Calculated properties

## vanadium(110)/rhombohedral perovskite-type lanthanum aluminate (10−10) interface
r2SCAN+rVV10 with HSE06 band edges results
remark: the interface didn't stay intact
electron barrier: 1.34 eV

## Zn on CdTe(110)
r2SCAN with HSE06 band edges results
remark: this method failed a lab check: a barrier's change between two contacts on one III–V crystal; this method failed a lab check: a barrier's change between two nitrides or other such compounds on Si or Ge
electron barrier: 0.36 eV
hole barrier: 0.89 eV

## ZrAl3 on InAlP2(110)
r2SCAN with HSE06 band edges results
remark: this method failed its lab check
electron barrier: 0.79 eV
hole barrier: 1.45 eV

## TaNi3/SiGe(110) metal-semiconductor junction
r2SCAN with HSE06 band edges results
remark: this method failed its lab check
electron barrier: 0.74 eV
hole barrier: 0.30 eV

## P21/c MoO2(010) on P63/mmc GaS(0001)
r2SCAN+rVV10 with HSE06 band edges results
remark: this method failed a lab check: a barrier's change between two metals on one substrate
electron barrier: 2.12 eV
hole barrier: 0.15 eV

## Ti3Ir/germanium(110) metal-semiconductor junction
r2SCAN with HSE06 band edges results
remark: this method failed its lab check
electron barrier: 0.72 eV
hole barrier: -0.06 eV

## nickel germanide/InGaAs2(001) metal-semiconductor junction
r2SCAN with HSE06 band edges results
remark: this method failed a lab check: a barrier's change between two contacts on one III–V crystal; this method failed a lab check: a barrier's change between two nitrides or other such compounds on Si or Ge
electron barrier: -0.08 eV
hole barrier: 0.60 eV

## ruthenium(0001)/cuprite-type cuprous oxide (111) interface
r2SCAN+rVV10 with HSE06 band edges results
electron barrier: 0.84 eV

## fcc palladium(100)/cubic strontium oxide (100) contact
r2SCAN+rVV10 with HSE06 band edges results
remark: this method failed a lab check: a barrier's change between two metals on one substrate
electron barrier: 2.45 eV
hole barrier: 2.32 eV

## cubic ruthenium aluminide (110)/tetragonal AlInAs2(100) [zincblende (110)] contact
r2SCAN+rVV10 with HSE06 band edges results
remark: this method failed a lab check: a barrier's change between two metals on one substrate
electron barrier: 0.50 eV
hole barrier: 0.90 eV

## monolayer SnS2 on TiS2
r2SCAN+rVV10 with HSE06 band edges results
remark: this method failed a lab check: a barrier's change between two contacts, against spectra
electron barrier: 0.846 eV
hole barrier: 1.618 eV

## Mg(0001) on YOF(0001) (rhombohedral oxyfluoride structure)
r2SCAN+rVV10 with HSE06 band edges results
electron barrier: 1.80 eV

## barium(110)/Sr-terminated orthorhombic perovskite-type strontium hafnate (101) interface
r2SCAN+rVV10 with HSE06 band edges results
electron barrier: 1.13 eV

## vanadium/boron phosphide (110) metal-semiconductor junction
r2SCAN with HSE06 band edges results
remark: this method failed a lab check: a barrier's change between two contacts on one III–V crystal; this method failed a lab check: a barrier's change between two nitrides or other such compounds on Si or Ge
electron barrier: 1.02 eV
hole barrier: 0.93 eV

## Pt(111) on CeO2(110) (fluorite structure)
r2SCAN+rVV10 with HSE06 band edges results
electron barrier: 1.21 eV

## bismuth(0001)/rhombohedral oxyfluoride-type yttrium oxyfluoride (0001) interface
r2SCAN+rVV10 with HSE06 band edges results
electron barrier: 2.88 eV

## osmium(0001)/B-type pentoxide-type tantalum pentoxide (110) interface
r2SCAN+rVV10 with HSE06 band edges results
electron barrier: 1.99 eV

## copper/indium arsenide (100) metal-semiconductor junction
r2SCAN with HSE06 band edges results
remark: this method failed a lab check: a barrier's change between two contacts on one III–V crystal; this method failed a lab check: a barrier's change between two nitrides or other such compounds on Si or Ge
electron barrier: -0.33 eV
hole barrier: 0.58 eV
observed: Cu on InAs: Schottky barrier for holes = 0.38 eV ((110) face, 80 K, p-type, atomically clean or etched surface)

## YGa2/InAlP2(001) metal-semiconductor junction
r2SCAN with HSE06 band edges results
remark: this method failed its lab check
electron barrier: 0.91 eV
hole barrier: 1.32 eV

## molybdenum/zinc telluride (110) metal-semiconductor junction
r2SCAN with HSE06 band edges results
remark: this method failed a lab check: a barrier's change between two contacts on one III–V crystal; this method failed a lab check: a barrier's change between two nitrides or other such compounds on Si or Ge
electron barrier: 0.97 eV
hole barrier: 0.99 eV

## Zr3In/cadmium selenide (0001) metal-semiconductor junction
r2SCAN with HSE06 band edges results
remark: this method failed its lab check
electron barrier: -0.58 eV
hole barrier: 1.99 eV

## SiGe3–a-TaO2.14N0.24 interface
r2SCAN with hybrid band edges results
remark: a learned potential made the glass; this method failed its lab check
electron barrier: 0.939 eV
hole barrier: 3.028 eV

## sodium/InGaAs2(110) metal-semiconductor junction
r2SCAN with HSE06 band edges results
remark: this method failed a lab check: a barrier's change between two contacts on one III–V crystal; this method failed a lab check: a barrier's change between two nitrides or other such compounds on Si or Ge
electron barrier: -0.34 eV
hole barrier: 0.85 eV

## osmium(0001)/BaO-terminated cubic perovskite-type barium stannate (001) interface
r2SCAN+rVV10 with HSE06 band edges results
remark: the interface didn't stay intact
electron barrier: -0.30 eV

## TaPd3/SiGe(110) metal-semiconductor junction
r2SCAN with HSE06 band edges results
remark: this method failed its lab check
electron barrier: 0.78 eV
hole barrier: 0.25 eV

## ZrSi2 on Ge(110)
r2SCAN with HSE06 band edges results
electron barrier: 0.54 eV
hole barrier: 0.12 eV

## ZrRh3/germanium(100) metal-semiconductor junction
r2SCAN with HSE06 band edges results
remark: this method failed its lab check
electron barrier: 0.61 eV
hole barrier: 0.04 eV

## hexagonal molybdenum mononitride (10-10)/cubic potassium zinc fluoride (100) contact
r2SCAN+rVV10 with HSE06 band edges results
remark: this method failed a lab check: a barrier's change between two metals on one substrate
electron barrier: 1.55 eV
hole barrier: 4.82 eV

## MAX-phase Zr2InN(0001)/orthorhombic Bi2TeO5(100) contact
r2SCAN+rVV10 with HSE06 band edges results
remark: this method failed a lab check: a barrier's change between two metals on one substrate
electron barrier: 1.68 eV
hole barrier: 1.40 eV

## I4/mmm SrGa4(101) on P63/mmc WS2(0001)
r2SCAN+rVV10 with HSE06 band edges results
remark: this method failed a lab check: a barrier's change between two metals on one substrate
electron barrier: 0.38 eV
hole barrier: 1.13 eV

## rhombohedral bismuth(0001)/rhombohedral manganese titanate (0001) contact
r2SCAN+rVV10 with HSE06 band edges results
remark: this method failed a lab check: a barrier's change between two metals on one substrate
electron barrier: 2.02 eV
hole barrier: 1.33 eV

## zirconium carbide/InGaP2(001) metal-semiconductor junction
r2SCAN with HSE06 band edges results
remark: this method failed a lab check: a barrier's change between two contacts on one III–V crystal; this method failed a lab check: a barrier's change between two nitrides or other such compounds on Si or Ge
electron barrier: 0.44 eV
hole barrier: 1.30 eV